According to r2SCAN on HSE06 geometries, a substitutional C impurity at the O site paired with a substitutional W impurity at the Hf site (C_O–W_Hf) in monoclinic HfO2 (charge -1, spin 1/2, on the O site with 4 Hf at a mean 2.20 Å, about C1 symmetry, nucleus: C with 1 W at 1.85 Å and 3 Hf at 2.26 to 2.32 Å, part of the defect, 1.85 Å from the atom with the most spin) has a net spin on the atom (in its Voronoi cell) of -0.050 electrons.
According to HSE06 hybrid DFT, a substitutional F impurity at the O site paired with a substitutional Zn impurity at the Sn site (F_O–Zn_Sn) in rutile SnO2 (charge 0, spin 1/2, about Cs symmetry, nucleus: Sn with 6 O at 2.03 to 2.09 Å, 4.8 Å from the atom with the most spin, mean of 2 alike) has a net spin on the atom (in its Voronoi cell) of 0.000 electrons.
At the DD-PBE0 on HSE06 geometries level, Pt on Si's site in 4H-SiC in P63mc (4H polytype, charge 0, spin 1, on the hexagonal site of Si, about Cs symmetry, nucleus: Pt with 4 C at 2.03 to 2.09 Å, part of the defect and with the most spin) (remark: the ground state is unsure) shows a net spin on the atom (in its Voronoi cell) of 0.641 electrons.
According to HSE06 hybrid DFT, a substitutional Ca impurity at the Al site paired with a substitutional Ga impurity at the Al site (Ca_Al–Ga_Al) in AlN (charge +1, spin 1, about C1 symmetry, nucleus: Ca with 5 N at 2.16 to 2.86 Å, part of the defect, 2.22 Å from the atom with the most spin) has a net spin on the atom (in its Voronoi cell) of 0.099 electrons, a net s spin on the atom (in its PAW sphere) of 0.016 electrons, a net p spin on the atom (in its PAW sphere) of 0.023 electrons and a net d spin on the atom (in its PAW sphere) of 0.068 electrons.
At the DD-PBE0 on HSE06 geometries level, Ni on Ti's site in rutile TiO2 in P42/mnm (charge +2, spin 1, about Cs symmetry, nucleus: Ti with 6 O at 1.81 to 2.20 Å, 2.2 Å from the atom with the most spin) (remark: a lower, rearranged state exists; the ground state is unsure) shows a net spin on the atom (in its Voronoi cell) of -0.030 electrons.
According to PBEsol on HSE06 geometries, a substitutional Al impurity at the La site paired with an O monovacancy (Al_La–V_O) in hexagonal La2O3 in P-3m1 (charge -2, spin 1, on the O site with 4 La at a mean 2.39 Å, about C1 symmetry, nucleus: La with 6 O at 2.38 to 2.84 Å, with the most spin) (remark: the ground state is unsure; probably depends on the cell's size) has a net spin on the atom (in its Voronoi cell) of 0.167 electrons.
According to r2SCAN on HSE06 geometries, a substitutional Ge impurity at the Ga site paired with a substitutional Ti impurity at the Ga site (Ge_Ga–Ti_Ga) in beta-Ga2O3 in C2/m (charge +1, spin 1/2, on the Ga site with 4 O at a mean 1.84 Å and the Ga site with 6 O at a mean 2.00 Å, about C1 symmetry, nucleus: Ti with 6 O at 1.96 to 2.13 Å, part of the defect and with the most spin) has a net spin on the atom (in its Voronoi cell) of 0.887 electrons.
At the DD-PBE0 on HSE06 geometries level, a substitutional S impurity at the O site paired with interstitial Na (S_O–Na_i) in quartz (SiO2) in P3221 (charge 0, spin 1/2, about C1 symmetry, nucleus: Si with 4 O at 1.59 to 1.62 Å, 3.14 Å from the atom with the most spin) shows a net spin on the atom (in its Voronoi cell) of 0.011 electrons.